The (010) surface plane of monoclinic Cd2SeTe [Cm] (6.7 Å thick film) was studied in GGA-PBEsol, where its ionization potential equals 5.6 eV.
A sheet of trigonal antimony(III) telluride [P-3m1] (layer number N = 1) was studied in DFT-LDA, where its ionization potential equals 5.2 eV.
The (010) surface plane of monoclinic CuGaSe3Zn [Cm] (5.9 Å thick film) was studied in HISS, where its ionization potential equals 6.2 eV.
Within GGA-PBEsol, the (11-20) surface of HgInPSe [R3m] (12.6 Å film) is found to have an ionization potential of 5.3 eV.
Within r2SCAN meta-GGA, the (11-20) surface plane of rhombohedral IPSrZr [R3m] (8.1 Å thick film) is found to have an ionization potential of 2.3 eV.
Within HSE12s, a sheet of monoclinic ClI2Rh [C2/m] (layer number N = 1) is found to have an ionization potential of 6.7 eV.
Within HSE06+D3, a sheet of trigonal S6Sn2Te [P-31m] (thickness of 2 layers) is found to have an ionization potential of 6.4 eV.
Within HSE06 hybrid DFT, the (10-11) surface plane of trigonal As2Mg2Sr [P-3m1] (6.8 Å thick film) is found to have an ionization potential of 4.2 eV.
The (100) surface of Ti2Te3 [C2/m] (12.0 Å film) was studied in HISS, where its ionization potential equals 4.8 eV.
The (10-11) surface plane of rhombohedral tin sesquiselenide [R-3c] (5.8 Å thick film) was studied in r2SCAN meta-GGA, where its ionization potential equals 5.2 eV.
The (100) surface of Ba2OHI [C2/m] (6.1 Å film) was studied in DFT-LDA, where its ionization potential equals 5.2 eV.
Within HSEsol, a sheet of F12MnTa2 is found to have an ionization potential of 9.2 eV.